Simulation summary

Within r2SCAN, an H atom (of a hydroxyl; nearest O at 0.975 and 1.80 Å; its O has Zn at 2.10 Å (which has 5 O), In at 2.12 Å (6 O), In at 2.25 Å (6 O)) at interstitial H (charge -1; as a hydroxyl; nearest metals Zn at 2.1 Å, Ga at 2.4 Å, In at 2.5 Å, Zn at 2.6 Å and Zn at 2.7 Å) in amorphous InGaZnO4 (remark: such values missed their lab check, which had only other elements; a learned potential made the glass; metals trap two of the electrons, and in HSE06 such forms are almost never as stable as charge +1; includes a lasting rearrangement of the glass) is found to have a C_Q(²H) of 0.247 MHz and an EFG tensor asymmetry of 0.11.

Within LAK on r2SCAN geometries, an H atom (neighbours Zn at 1.69 Å (which has 3 O), Zn at 1.79 Å (3 O); nearest O at 2.84 and 2.84 Å) at an O vacancy holding one H (charge +1; as H on metal; the missing O was bonded to 1 In and 3 Zn; nearest metals Zn at 1.9 Å, Zn at 2.0 Å, In at 2.3 Å, Zn at 2.4 Å and Zn at 3.1 Å) in amorphous In-Zn oxide (In:Zn = 1:3) (remark: such values missed their lab check, which had only other elements; a learned potential made the glass; the sign means little, as η is near 1) is found to have a C_Q(²H) of 0.036 MHz and an EFG tensor asymmetry of 0.97.

Within HSE06 on r2SCAN geometries, an H atom (neighbours Zn at 1.53 Å (which has 3 O), In at 1.97 Å (5 O); nearest O at 2.52 and 2.65 Å) at interstitial H (charge -1; as H on metal; nearest metals Zn at 1.5 Å, In at 2.0 Å, In at 3.3 Å, Zn at 3.6 Å and In at 3.7 Å) in amorphous In-Ga-Zn oxide (In:Ga:Zn = 1:1:2) (remark: such values missed their lab check, which had only other elements; a learned potential made the glass; usually not the lowest form at this charge; includes a lasting rearrangement of the glass) is found to have a C_Q(²H) of 0.110 MHz and an EFG tensor asymmetry of 0.06.